GGA-PBEsol predicts that MgMnO2 (P21/m) (remark: doubtful) has an electron band mass of 1.81 mₑ. LDA predicts that tetragonal Pb3BaS4 (P4/mmm) has an electron band mass of 0.16 mₑ. r²SCAN gives tetragonal SnSrO3 (I4/mcm) (at 3 GPa) an electron band mass of 0.31 mₑ. r²SCAN predicts that SnC (P63mc) (+1.6% uniaxial strain along [11-20]) has an electron band mass of 0.09 mₑ. GGA-PBEsol gives α-Cu2BaSe2 an electron band mass of 0.14 mₑ. HSE06+D3 predicts that monoclinic RuO4 (C2/c) has an electron band mass of 2.35 mₑ. HLE16 predicts that Sc2GeSe4 (C2/m) (remark: doubtful) has an electron band mass of 1.09 mₑ. HSE06+D3(BJ) gives CFN (I4mm) an electron band mass of 0.76 mₑ. r²SCAN gives RaBi2O6 (P-31m) (on the lattice of RaSb2O6) an electron band mass of 0.42 mₑ. HSE gives MgLi2SiS4 (I-42m) an electron band mass of 0.51 mₑ. r²SCAN gives orthorhombic AlGaBP3 (Imm2) an electron band mass of 0.35 mₑ. HSE gives monoclinic LuY3C3 (Cc) an electron band mass of 0.24 mₑ. r2SCAN+rVV10+SOC predicts that tetragonal ZnHg2MgTe4 (P-4m2) (-1% uniaxial strain along [001]) has an electron band mass of 0.06 mₑ. HSE gives ScB4As5 (I-4) (remark: doubtful) an electron band mass of 0.87 mₑ. TASK predicts that orthorhombic Zn2PbO3 (Immm) (at 10 GPa) has an electron band mass of 0.83 mₑ. TASK gives tetragonal TiPb2O4 (I4/mmm) (on the lattice of Ca2TiO4) (remark: doubtful) an electron band mass of 0.70 mₑ.